Computed values

[ωB97X-D3(BJ)] gas-phase TaH(CH₃O)₄ + AlH₃ ligand-exchange product complex before dissociation into TaH₂(CH₃O)₃ and AlH₂(CH₃O), calculated as a singlet: d(Ta–O) for the bond broken by the reaction = 2.16 angstrom, MBO(Ta–O) for the bond broken during the reaction = 0.46, d(Al–H) for the bond broken by the reaction = 3.21 angstrom, MBO(Al–H) for the bond broken during the reaction = 0.00, r(Ta–H) for the bond made in the reaction = 1.78 angstrom, MBO(Ta–H) for the bond formed during the reaction = 0.98
[r2SCAN+rVV10//rev-vdW-DF2] reaction Sc(acac)3* → Sc(acac)2* + acac* on Al/Sc-terminated Al3Sc(111) precovered with 10.3 Sc per nm², 2.03 nm² cell, acac: acetylacetonate (remark: the same calculation in rev-vdW-DF2 missed its lab check on clean surfaces' barriers; the saddle has no imaginary mode on a rigid slab; it binds differently on the clean surface): E_TS(covered) − E_TS(clean), both relative to the gas phase = -9.30 eV